DFT results

Within r²SCAN+rVV10, polar orthorhombic (Pca21) HfO2 with Ti on 6.25% of the cation sites (clamped to the polar phase's (001) plane at -2% biaxial strain, in its own lowest orientation, one quasi-random Hf30Ti2O64 cell) (remark: not checked against measurements) is found to have a calculated band-gap energy (counting any defect levels) of 3.4 eV.

Within HSE06 on r²SCAN+rVV10 geometries, rock salt GaN with Zn on 12.5% of the cation sites and Ti on 12.5% of the cation sites (stress-free, one quasi-random Ga36Zn6Ti6N48 cell) (remark: this method missed its lab check) is found to have a calculated band-gap energy (counting any defect levels) of 2.3 eV.

Bernal-stacked bilayer BN in the parallel Ab Bc configuration (under a vertical pressure of 2 GPa, sites lettered from the bottom, anions in capitals) was studied in HSE06 on r²SCAN+rVV10 geometries (remark: not checked against measurements), where its calculated band-gap energy equals 5.8 eV.

Within HSE06 on r²SCAN+rVV10 geometries, TiO2 (rutile) ((111) film at +2% biaxial strain, space group C2) (remark: not checked against measurements; functionals give different space groups) is found to have a calculated band-gap energy of 3.4 eV.

Within HSE06 on r²SCAN+rVV10 geometries, a 3-layer stack of WS2 in AbA CaC AbA stacking (sites lettered from the bottom, anions in capitals) (remark: not checked against measurements) is found to have a calculated band-gap energy of 1.8 eV.

t-phase HfO2 (P42/nmc) with 6.25% Sr (cation-site basis) and 3.12% compensating O vacancies (O-site basis) (clamped to the polar phase's (001) plane at 0% biaxial strain, in its own lowest orientation, one quasi-random Hf30Sr2O62 cell) was studied in r²SCAN+rVV10 (remark: not checked against measurements; the tetragonal cell is distorted, and is tetragonal only on average), where its calculated band-gap energy (counting any defect levels) equals 4.7 eV.

Within r²SCAN+rVV10, Ce-doped t-ZrO2 (P42/nmc, 6.25% Ce on cation sites) (clamped to the polar phase's (001) plane at -1% biaxial strain, in its own lowest orientation, one quasi-random Zr30Ce2O64 cell) (remark: not checked against measurements) is found to have a calculated band-gap energy (counting any defect levels) of 2.8 eV.

Within DFT-HSE06, molybdenum-doped tetragonal ZrO2 (P42/nmc), 12.5% of cation sites occupied by Mo, with compensating vacancies on 6.25% of cation sites (stress-free, one quasi-random Zr26Mo4O64 cell) (remark: not checked against measurements; the tetragonal cell is distorted, and is tetragonal only on average) is found to have a calculated band-gap energy (counting any defect levels) of 3.9 eV.

layered hexagonal (held flat) GaN with La on 16.7% of the cation sites (clamped to the wurtzite phase's (0001) plane at -1% biaxial strain, one quasi-random Ga40La8N48 cell) was studied in DFT-PBEsol (remark: the same calculation in HSE06 missed its lab check), where its calculated band-gap energy (counting any defect levels) equals 0.9 eV.

Within HSE06 on r²SCAN+rVV10 geometries, HfO2 with the monoclinic P21/c structure, Sc acceptors on 6.25% of the cation sublattice, O-site vacancies (1.56%) providing charge compensation (clamped to the polar phase's (111) plane at -3% biaxial strain, in its own lowest orientation, one quasi-random Hf30Sc2O63 cell) (remark: not checked against measurements; the monoclinic phase is strongly distorted) is found to have a calculated band-gap energy (counting any defect levels) of 5.4 eV.

Within rev-vdW-DF2, a 4-layer stack of InSe in AbbA BccB CaaC AbbA stacking (sites lettered from the bottom, anions in capitals) (remark: not checked against measurements) is found to have a calculated band-gap energy of 0.6 eV.

Within DFT-PBEsol, layered hexagonal AlN co-doped with 25 cat% Mg and 12.5 cat% Ta, held flat (clamped to the wurtzite phase's (0001) plane at +3% biaxial strain, one quasi-random Al30Mg12Ta6N48 cell) (remark: the same calculation in HSE06 missed its lab check) is found to have a calculated band-gap energy (counting any defect levels) of 0.8 eV.

Within HSE06 on r²SCAN+rVV10 geometries, Er-doped wurtzite AlN with Er on 50% of cation sites (stress-free, one quasi-random Al24Er24N48 cell, uniform polarization reversal through the layered hexagonal structure) (remark: 4f levels left out) is found to have a calculated band-gap energy (at the transition state) of 2.2 eV.

Within DFT-r2SCAN, Zn-doped Al0.67Sc0.33N in the planar-constrained layered hexagonal phase (6.25% cation substitution, compensating vacancies at 2.08% of N sites) (stress-free, one quasi-random Al29Sc16Zn3N47 cell) (remark: the same calculation in HSE06 missed its lab check) is found to have a calculated band-gap energy (counting any defect levels) of 0.8 eV.

Within DFT-PBEsol, Y-doped polar orthorhombic Hf0.5Zr0.5O2 (Pca2₁) with Y on 6.25% of cation sites and charge-compensating vacancies on 1.56% of O sites ((111) film at -3% biaxial strain, one quasi-random Hf15Zr15Y2O63 cell) (remark: not checked against measurements) is found to have a calculated band-gap energy (counting any defect levels) of 3.4 eV.

Within HSE06 on r²SCAN+rVV10 geometries, wurtzite GaN doped with Ca on 12.5% of cation sites and charge-compensated by vacancies on 4.17% of the N sites (stress-free, one quasi-random Ga42Ca6N46 cell, lowest unconstrained path found for polarization reversal in 48 formula units) is found to have a calculated band-gap energy (at the transition state) of 1.2 eV.